Relaxed structures from a DFT study of the gas-phase protolysis Pt(CH3)2Cp(OH) + H2O → Pt(CH3)Cp(OH)2 + CH4

They can include metastable forms and fragments. Learned potentials proposed many of the starting structures.

A free molecule (7 C, 12 H, 1 O and 1 Pt atoms, singlet), relaxed in ωB97X-D3(BJ):
21
pbc="F F F"
Pt 0.253 -0.006 -0.214
C 0.729 1.978 -0.108
H 1.196 2.304 -1.047
H -0.173 2.58 0.075
H 1.44 2.129 0.721
C -0.56 0.507 -2.017
H 0.265 0.778 -2.688
H -1.27 1.34 -1.915
H -1.079 -0.374 -2.422
C -1.473 -0.352 1.107
H -2.352 0.291 1.114
C -0.338 -0.253 1.991
H -0.161 0.553 2.703
C 0.536 -1.324 1.715
H 1.503 -1.504 2.182
C -0.077 -2.147 0.697
H 0.36 -3.043 0.258
C -1.32 -1.579 0.36
H -2.019 -1.96 -0.384
O 1.945 -0.268 -1.24
H 2.595 0.351 -0.888

A free molecule (6 C, 10 H, 2 O and 1 Pt atoms, singlet), relaxed in ωB97X-D3(BJ):
19
pbc="F F F"
Pt 0.129 0.385 -0.185
C 0.765 1.288 1.527
H 1.577 0.688 1.962
H 1.155 2.278 1.261
H -0.069 1.373 2.24
C -0.372 -1.501 0.816
H -0.262 -1.572 1.898
C -1.534 -1.056 0.12
H -2.486 -0.777 0.569
C -1.259 -1.157 -1.301
H -1.944 -0.869 -2.098
C 0.065 -1.577 -1.463
H 0.599 -1.669 -2.408
C 0.658 -1.744 -0.149
H 1.667 -2.097 0.057
O -0.751 2.105 -0.662
H -0.957 2.583 0.149
O 1.703 1.239 -1.022
H 1.318 2.08 -1.314

The reactants' complex (7 C, 14 H, 2 O and 1 Pt atoms, singlet), relaxed in ωB97X-D3(BJ):
24
pbc="F F F"
Pt 0.081 0.338 -0.007
C 1.796 1.454 -0.005
H 2.116 1.587 -1.046
H 1.64 2.429 0.478
H 2.57 0.892 0.538
C -0.737 1.984 -0.91
H -0.916 2.78 -0.173
H -1.695 1.695 -1.37
H -0.065 2.371 -1.69
C 0.403 -0.603 2.038
H 1.355 -0.48 2.555
C 0.053 -1.663 1.182
H 0.667 -2.516 0.899
C -1.292 -1.424 0.697
H -1.818 -2.072 -0.004
C -1.752 -0.219 1.253
H -2.719 0.248 1.068
C -0.676 0.36 2.03
H -0.736 1.261 2.64
O 0.651 -0.277 -1.843
H 0.116 0.195 -2.492
O 0.092 -2.937 -1.661
H 0.54 -3.413 -2.367
H 0.326 -1.988 -1.812
